Within DD-PBE0 on HSE06 geometries, interstitial Cl paired with a substitutional Se impurity in diamond cubic Si (charge 0, spin 1/2, about Cs symmetry, nucleus: Cl with 1 Si at 2.06 Å, part of the defect, 3.03 Å from the atom with the most spin) (remark: probably depends on the cell's size; sensitive to the k-mesh) is found to have a ³⁵Cl NQCC of -28.7 MHz and a net unpaired spin inside the atomic Voronoi polyhedron of 0.017 electrons.

an unsupported 5-cation-layer Hf0.5Zr0.5O2 (111) slab cleaved from the monoclinic P21/c phase (hafnium and zirconium occupying alternate planes, 3 HCl added to each face of the 49 Å² cell) was studied in r2SCAN+rVV10 (remark: not checked against measurements), where its cation layer 1–2 spacing change vs. bulk (layer 1 at surface, avg. of both sides) equals 0.7 % and its cation layer 2–3 spacing change vs. bulk (layer 1 at surface, avg. of both sides) equals 0.5 %.

Within LAK on r2SCAN geometries, a Ga atom (neighbours O at 1.84, 1.84 and 1.87 Å; nearest metal Ga at 2.69 Å; 3.18 Å from the defect) with the most spin in its sphere at an O vacancy holding one H (charge 0; as H on metal; the missing O was bonded to 3 Ga; nearest metals Ga at 1.5 Å, Ga at 2.9 Å, Ga at 3.1 Å, Ga at 3.2 Å and Ga at 3.3 Å) in gallium zinc oxide (amorphous, 5 Ga per 1 Zn) (remark: not checked against measurements; a learned potential made the glass; the isotropic part lacks core polarization; this form is never the stable one in HSE06) is found to have an a_iso for ⁶⁹Ga of 1644 MHz, a ⁶⁹Ga hyperfine tensor principal component with the smallest absolute value of 1568 MHz, an intermediate-magnitude ⁶⁹Ga A-tensor principal component of 1573 MHz and a ⁶⁹Ga HFC tensor principal value of greatest magnitude of 1792 MHz.

Within HSE, Al-site Ga paired with O-site Cl in alpha-Al2O3 (R-3c, No. 167) (charge 0, spin 1/2, about C1 symmetry, nucleus: Cl with 3 Al at 2.13 to 2.23 Å and 1 Ga at 2.43 Å, part of the defect, 2.43 Å from the atom with the most spin) (remark: this charge is never the stable one; the isotropic part lacks core polarization; in a test radical the isotropic part was over 25% off the all-electron value) is found to have a Fermi contact term for ³⁵Cl of 35.2 MHz and an anisotropic HFCC b for ³⁵Cl (A∥ = a_iso + 2b) of 4.85 MHz.

Within HSE06 on r2SCAN geometries, an O atom (bonded to 3 In and 1 Ga; 2.89 Å from the defect) at an O vacancy (charge 0; the missing O was bonded to 2 In and 1 Ga; nearest metals Ga at 1.6 Å, In at 1.9 Å, In at 2.6 Å, Ga at 3.1 Å and In at 3.6 Å) in amorphous In-Ga oxide (In:Ga = 2:1) (remark: such values missed their lab check; a learned potential made the glass) is found to have a ¹⁷O NMR quadrupolar coupling parameter C_Q of -3.01 MHz.

An unsupported 2.45-nm-thick nanosheet with (0001) faces, made of Ta2N (P-3m1, No. 164) (15 atomic planes, Ta termination top and bottom, bulk-truncated d_12(Ta–N) = 1.26 Å, 300 K, I ∥ [1-100]) was studied in r²SCAN (remark: not checked against measurements), where its Sharvin conductance per width G_Sh/W at a Fermi-level offset of -0.2 eV equals 15.9 G₀/nm, its Sharvin conductance per width G_Sh/W at a Fermi-level offset of -0.1 eV equals 16.2 G₀/nm, its Sharvin conductance per width G_Sh/W at a Fermi-level offset of +0.1 eV equals 16.1 G₀/nm and its Sharvin conductance per width G_Sh/W at a Fermi-level offset of +0.2 eV equals 16.6 G₀/nm.

an O vacancy with added H near the interface of amorphous HfO2 on amorphous Al2O3 (0.1 Å into the amorphous Al2O3 from interface 1) was studied in HSE (remark: one site in one model; not checked against measurements), where its binding energy (positive if bound) relative to interstitial H 5.8 Å into the amorphous HfO2, Fermi level at the CBM of amorphous HfO2 equals 0.18 eV.

Within rev-vdW-DF2 on r2SCAN+rVV10 geometries, one Sr atom on free-standing monolayer 1H-MoS2 with a 21.8° tilt boundary of pentagons and heptagons, with S-S bonds (remark: not checked against measurements) is found to have a through-plane migration barrier across the sheet from the landing site of 4.51 eV.

H2O adsorbed on Al/Cu-terminated η2-CuAl(001) (axes b < c < a) was studied in RPBE//rev-vdW-DF2 (remark: the same calculation in rev-vdW-DF2 missed its lab check on binding energies), where its harmonic free energy of adsorption at 10 Pa and 200 °C equals 0.70 eV, its harmonic free energy of adsorption at 10 Pa and 300 °C equals 0.92 eV and its harmonic free energy of adsorption at 10 Pa and 400 °C equals 1.14 eV.

Within r²SCAN, an O atom (bonded to 3 In and 1 Zn; 2.91 Å from the defect) at an O vacancy with one H 4.1 Å away (charge +1; as H on metal; the missing O was bonded to 4 In; the metals nearest to the vacant site are In at 2.2 Å, In at 2.3 Å, In at 2.5 Å, In at 2.7 Å and Zn at 2.9 Å) in indium zinc oxide (amorphous, 5 In per 1 Zn) (remark: not checked against measurements; a learned potential made the glass; without the cell's charged background, about 0.2 eV higher per unit of positive charge; with the core hole its sign may differ) is found to have an initial-state O 1s binding energy relative to the average for oxygen in the defect-free film of 0.00 eV and an initial-state contribution to the O 1s binding energy shift, referenced to the same atom with no defect present of 0.02 eV.

Within DD-RSH-CAM, Ta-site Au in ferroelectric LiTaO3 (R3c, No. 161) is found to have a minimum Au–O interatomic distance in charge state +1 of 1.92 Å, a displacement of Au from the lattice site in charge state +1 of 0.16 Å, a minimum Au–O interatomic distance in charge state 0 of 1.96 Å, a displacement of Au from the lattice site in charge state 0 of 0.10 Å, a minimum Au–O interatomic distance in charge state -1 of 1.97 Å and a displacement of Au from the lattice site in charge state -1 of 0.09 Å.

Pt(MeCp)Me3 adsorbed on Ge(100)-(2×1), with one Cl on each dimer atom (molecular adsorbate, areal density 0.78 nm⁻²) was studied in RPBE-D3//r2SCAN+rVV10 (remark: not checked against measurements), where its E_slab+ads − E_slab − E_ads,free equals -0.48 eV.

Within RPBE on r2SCAN geometries, Li diffusion via vacancies in ZrSi2 (Cmcm, No. 63) (on Si's site, paired with a Si vacancy, axes c < a < b) (remark: the same calculation in r2SCAN missed its lab check) is found to have an activation energy of diffusion at a fixed vacancy concentration of 1.27 eV.

Within r²SCAN, Sn-site Zn paired with Sn-site Ta in rutile SnO2 (lowest-energy configuration for each charge state) (remark: not checked against measurements) is found to have a relaxation volume of the defect with charge -1, electron chemical potential at the VBM of -0.8 Å3, a relaxation volume (charge state -1, electron reservoir at the CBM) of -9.4 Å3, a ∂E^f/∂ε_biax, (001) plane, tensile ε > 0, q = -1, E_F = VBM of -14 meV/% and a first derivative of the defect formation energy with respect to tensile strain, [100] uniaxial stress, q = -1, Fermi level pinned at the top of the valence band of -3 meV/%.

Within HSE, the vacancy paired with a substitutional As impurity in cubic diamond (C) (total magnetic moment 2 μB for q = +1 and 1 μB for q = 0) (remark: such energies were too low in their lab check) is found to have a vertical optical emission energy, conduction band to defect, charge +1 before capture of 4.64 eV, a vertical electron photoionization energy of the defect in charge state 0 of 4.81 eV, a vertical PL energy, valence band hole captured by the defect at q = 0 of 0.48 eV and a vertical photoionisation energy for hole release from charge state +1 of 0.65 eV.

CH3CH(CH3)OH* → CH3CH(CH2)OH* + H* on Rh(111) at a MeCp precoverage of 1.9 nm⁻² (supercell area of 1.57 nm²) was studied in r2SCAN+rVV10//rev-vdW-DF2 (remark: the same calculation in rev-vdW-DF2 missed its lab check on clean surfaces' barriers; the slab's lower magnetic state isn't used), where its transition-state energy relative to the adsorbed reactant equals 0.65 eV.

Within rev-vdW-DF2, *CHCHCCHO + *O → *CHCHCCO + *OH on Ir(100) is found to have a d_TS(C-H), breaking bond of 1.37 Å, a H-O separation at the saddle point for the nascent bond of 1.17 Å, a magnitude of the imaginary vibrational wavenumber at the saddle point, slab kept rigid of 1057 1/cm, a net Bader charge of the adsorbate at the transition state of -0.95 e and a ZPE correction to the forward barrier of -0.18 eV.

Within HSE, a V_O defect in the vicinity of the interface between Al2O3 and the In-terminated (001) surface of InAs (1.1 Å into the amorphous Al2O3 from interface 2, the lower cation-terminated (001) face of InAs against Al2O3, at a site bonded to 2 Al + 1 In) (remark: one site in one model; one charge is only metastable; not converged with the cell's size; this method missed its lab check; includes rebonding) is found to have a Franck–Condon (vertical) charge transition level, +1 → 0, above the InAs valence band edge of 1.03 eV, a Franck-Condon shift in the final state of the +1 → 0 charge transition of 0.58 eV, a Franck–Condon (vertical) charge transition level, 0 → +1, above the InAs valence band edge of -0.12 eV, a Franck-Condon shift in the final state of the 0 → +1 charge transition of 0.57 eV and a mass-weighted structural difference between the equilibrium geometries in charge states +1 and 0 of 7.2 amu^½ Å.

Within r²SCAN, Si on C's site near the interface of nitrided SiO2 on the polar faces of 4H-SiC (3.8 Å into the 4H-SiC from interface 1, the Si face, (0001), of 4H-SiC against nitrided SiO2, at a site bonded to 4 Si) (remark: one site in one model; the same calculation in HSE06 missed its lab check) is found to have a (+1/0) charge transition level above the VBM of 4H-SiC of 0.07 eV.

The reaction Zr-O + H2S → Zr-SH + H-O of one molecule with one Zr-O bond in amorphous ZrO2 (at one 2.01 Å bond picked for a low transition state, with the attacked Zr bonded to 6 O, and the leaving O to 3 Zr at angles of 99° and 151° to the bond, with the molecule beside it, before it reacts) was studied in r2SCAN+rVV10 (remark: a learned potential made the glass; other bonds change too), where its Bader charge on the attacked Zr atom equals 2.63 e, its q_Bader(leaving O) equals -1.30 e, its Bader charge q of the S from the incoming molecule equals -0.17 e and its Bader effective charge of the H atom that undergoes transfer equals 0.03 e.

Within TASK on r2SCAN geometries, bulk ZnTe (F-43m) in which Li substitutes for 6.25% of the Zn (N_Li = 1.1×10²¹ cm⁻³) (periodically arranged neutral impurities, cell dimensions from r2SCAN+rVV10 for the undoped crystal, no spin-orbit interaction) (remark: not checked against measurements) is found to have a theoretical bandgap of the undoped material of 2.618 eV.

La-substituted polar orthorhombic ZrO2 with La on 6.25% of cation sites and 1.56% of the O sites vacant to compensate it (epitaxially strained to the (001) plane of the polar phase at +2% biaxial strain, in its own lowest-energy orientation, single Zr30La2O63 SQS) was studied in GGA-PBEsol (remark: not checked against measurements), where its theoretical E_g (counting any defect levels) equals 3.43 eV.

The etch step (*N)(*O)2Si(NH2) + HF(g) + NH3(g) → (*N)(*O)SiF(NH2) + *OH + NH3(g) (HF breaking the Si-O back bond, with NH3 as the proton's relay) on amorphous Si2N2O terminated with 1.7 NH2, 3.4 OH and 3.4 NH groups per nm² (Si center, neighbors before reaction O (1.63 Å), O (1.64 Å), N (1.71 Å) and N (1.72 Å), scission of the 1.63 Å bond, 1.18 nm² cell) was studied in rev-vdW-DF2//r2SCAN+rVV10 (remark: r2SCAN+rVV10 missed its lab check on barriers; a higher saddle may lie on the way; its edge-sharing tetrahedra may be unusually reactive; one patch of a glass that a learned potential made; one site of one small amorphous model; the saddle covers only a later part of the step; the saddle covers only part of the step; the surface is metastable, as it has a lower form), where its reverse activation barrier with respect to the adsorbed final state equals 0.62 eV.

perovskite BaTiO3 with 2 N for O and 1 O vacancy in 8 formula units (lowest arrangement found, stress-free, space group P1, pseudocubic axes a ≤ b ≤ c, single domain at 0 K and fixed strain) was studied in GGA-PBEsol (remark: the same calculation in r2SCAN+rVV10 missed its lab check; seems to include a switch that may be irreversible; the cell is polar, so this may be a frozen ferroelectric's response), where its large-signal permittivity along a over ±1 MV/cm equals 151, its change in a-axis polarization from 0 to 1 MV/cm for the field polarity with the smaller response equals 10.44 μC cm⁻², its energy storage density at 1 MV/cm along the a axis, in the stiffer sense equals 4.24 J/cm³, its polarization change ΔP along a under 1 MV/cm applied in the dielectrically softer sense equals 16.15 μC cm⁻² and its energy storage density at 1 MV/cm along the a axis, in the softer sense equals 4.39 J/cm³.

one adsorbed Cr atom on an Re(0001) substrate was studied in transition-state theory on PBEsol with r2SCAN+rVV10's prefactor (remark: the same calculation in r2SCAN+rVV10 missed its lab check on barriers; functionals disagree on its spin; only a scale, as the barrier is under 3 kT), where its adatom hop rate per path along the easy diffusion direction at 400 °C equals 1.2e+11 s⁻¹.

Within HISS, H_i near the HfO2/InP(001) interface with In termination (4.3 Å into the amorphous HfO2 from interface 1, the upper cation-terminated (001) face of InP against HfO2, bonded to 1 O at charge +1, bonded to 3 Hf at charge -1, Fermi level at the VBM of InP, against H2 molecules) (remark: one site in one model; includes a wider rearrangement of the stack; not checked against measurements) is found to have a formation energy (q = +1) of -1.83 eV.

Within LAK on r2SCAN geometries, an O atom (bonded to 2 Ga and 1 Zn at 1.81 to 1.89 Å) in gallium zinc oxide (amorphous, 1 Ga per 1 Zn) (undefected host, quenched structure no. 8) (remark: such values missed their lab check; a learned potential made the glass) is found to have a ¹⁷O NMR quadrupolar coupling parameter C_Q of 5.04 MHz.

Cleavage fracture on (01-12) planes in Ni2Al3 (P-3m1, No. 164) (Strukturbericht D5_13, fracture plane between atomic layers 1.83 Å apart, Ni+Al outermost on each half) was studied in r²SCAN (remark: the indices depend on the axes' setting, which may be turned 180° about c from the usual one), where its dangling-bond density of the as-cut surface equals 47.2 per nm² and its longitudinal stiffness coefficient C_nnnn along the plane normal n equals 296 GPa.

C at an interstitial site near the interface between (0001)-oriented 4H-SiC and its Al2O3 overlayer (0.6 Å into the amorphous Al2O3 from interface 2, the C face, (000-1), of 4H-SiC against Al2O3, bonded to 1 C + 1 O at charge +2, bonded to 1 Al + 1 C + 1 O at charge -4) was studied in HSE (remark: one site in one model), where its total spin moment in charge state -4 equals 0.00 μB, its closest-neighbor bond length of the C atom, to O, charge state -4 equals 1.285 Å and its IAO charge of the C atom, charge state -4 equals 0.10 e.

The band of the symmetric C-H stretch of CH3 bonded to N (one mode per cell) at the reacting site after the step SiMe3(NMe2) → SiMe3* + NMe2* on Si3N4(0001) (β phase, clean surface) (1.5 nm² surface cell) was studied in GGA-PBEsol (remark: not checked against measurements; the product may have lower forms), where its IR intensity per cell with the field normal to the surface equals 53 km/mol.

the reaction SiCl4* → SiCl3* + Cl* on Ni-terminated δ-Ni2Si(100) (axes b < a < c) precovered with 5.7 Cl per nm² (supercell area of 1.05 nm²) was studied in harmonic transition-state theory on RPBE//rev-vdW-DF2 (remark: DFT didn't follow the whole path; may be too fast, as any rise to the separated fragments isn't counted; the reactant is unbound in this method, so this means little), where its log10 of the forward rate coefficient in s⁻¹ at 200 °C equals -1.5, its log10 of the forward rate coefficient in s⁻¹ at 300 °C equals 0.9 and its log10 of the forward rate coefficient in s⁻¹ at 400 °C equals 2.5.

In-site Ti in InAlP2 (P-4m2, No. 115) was studied in DD-RSH-CAM (remark: this method missed its lab check), where its highest stable defect charge state equals 1 e and its lowest stable charge state equals -1 e.